Calculated properties

1. Mo diffusion along the Σ3 (111)[1-10] symmetric tilt grain boundary in bcc W: DFT-r2SCAN (remark: this method missed its lab check) diffusion barrier of the Mo_WV_W pair along [1-10] 0.91 eV, diffusion barrier of the Mo_WV_W pair along [11-2] 0.91 eV, diffusion barrier of the Mo interstitial or interstitialcy along [1-10] 1.56 eV, diffusion barrier of the Mo interstitial or interstitialcy along [11-2] 1.56 eV